DFT results

Crystal  Space group  System  Functional  Remark  Result
a-InGaZnO4 at a low density of 4.75 g/cm³  -  O atom (bonded to 1 In and 2 Ga at 1.81 to 2.21 Å), defect-free, quenched sample 1  DFT-r2SCAN  such values missed their lab check; a learned potential made the glass  quadrupole coupling C_Q of ¹⁷O 5.08 MHz; field-gradient asymmetry η 0.65
ZrO2  Pca21  Ce on Zr's site  r²SCAN with HSE06 band edges  the carriers may be the host's own; a charge may not be stable; a further charge may be stable; not checked against measurements  highest stable charge 2 e
wurtzite OZn  #186  F_O–N_O pair, charge 0, Cs symmetry  RPBE at r²SCAN's lattice  -  mean distance from N to 4 Zn neighbours (for the defect's N, 72-site cell, one k-point) 1.906 Å; mean distance from F to 3 Zn neighbours (for the defect's F, 72-site cell, one k-point) 2.135 Å
an O vacancy near the interface of monoclinic HfO2(001) on amorphous SiO2  -  3.5 Å into the amorphous SiO2 from interface 2, at a site bonded to 2 Si  DFT-r2SCAN  one site in one model; a metastable level in HSE06; includes a wider rearrangement of the stack; the same calculation in HSE06 missed its lab check  transition level above valence band of monoclinic HfO2 (+2/+1) 2.00 eV
gas-phase dissociative ionization e⁻ + ZnMe(OiPr) → Zn(OiPr)⁺ + CH3 + 2 e⁻  -  -  CCSD(T)//ωB97X-D3(BJ)  not checked against measurements  thermochemical threshold energy at 0 K 11.29 eV
tungstenite (S2W)  #194  Si_i center  r²SCAN+rVV10 with HSE06 band edges  a lower state may be missing  zero phonon line (hole capture at charge +1) 0.83 eV; relaxation energy (hole capture at charge +1) 0.03 eV; emission width at 300 K (hole capture at charge +1) 0.09 eV
clean RuAl(110) surface  -  surface Al atom (bonded to 6 Ru and 3 Al, and to 2 C of the adsorbate; 0.3 Å below the adsorbate-free surface's top heavy atom) beside reacted HfCp(NMe2)3 (split into C11H22HfN3 (on Al and Ru) and H (on Ru)), coverage 1.00 per nm²  r²SCAN ΔSCF on r²SCAN+rVV10 geometries  its lab check passed, but had no case like this; its calibration, in a metal, may not carry over; other products may be lower  core-level Al 2p3/2 binding energy (from the Fermi level, calibrated to one measured line) 71.94 eV
YCu  Pm-3m  -  PBEsol + Boltzmann transport with electron-phonon scattering  the same calculation in r2SCAN missed its lab check  phonon-limited resistivity at 295 K 17.1 μΩ cm; electron mean free path at 295 K, as ρλ over the phonon-limited resistivity 6.50 nm
SiCl4 on AlN(0001) with 75% of top Al sites capped by OH and 25% by H2O  -  coverage 1.00 per nm², intact  RPBE-D3//r²SCAN+rVV10  not checked against measurements; partly dissociated, with a bond stretched by over 18%; the slab has an unscreened polarization field; the surface is metastable, as it has a lower form; a bond of the surface opens  adsorption energy (negative if bound) -0.18 eV
Ru(0001), with a quarter layer of O in hcp hollows (2×2)  -  C atom (in C7H9Ru; bonded to H, 2 C and Ru; one of 4 alike) of the adsorbed product of the step Ru(EtCp)2 → Ru(EtCp)* + EtCp*, coverage 0.99 per nm²  RPBE ΔSCF on r²SCAN+rVV10 geometries  not checked against measurements; the product may have lower forms  core-level C 1s binding-energy shift (relative to C bonded to H, 2 C and Ru in gaseous Ru(EtCp)2, 1.43, 1.43 and 2.18 Å from its heavy neighbours, after adding the adsorbate-free surface's work function) 0.12 eV
t-Hf0.5Zr0.5O2 (110) slab in vacuum (P42/nmc, 8 cation layers)  -  indexed on a 3.6 × 3.6 × 5.2 Å cell, Hf and Zr in alternate planes, with 2 H2O taken up on each face per 26 Å² cell  r²SCAN+rVV10  not checked against measurements  energy of the crystal that it was cut from relative to the bulk monoclinic (P21/c) phase 94.9 meV per cation
NTa2  #164  randomly distributed substitutional H on N sites, 6.1 per 100 lattice sites, or 18% of the N sites  DFT-PBEsol  -  root-mean-square displacement of the atoms from their lattice sites 0.03 Å; largest principal strain against the perfect crystal at equal volume (in any cell, uncertain by up to 2 points) 1.5 %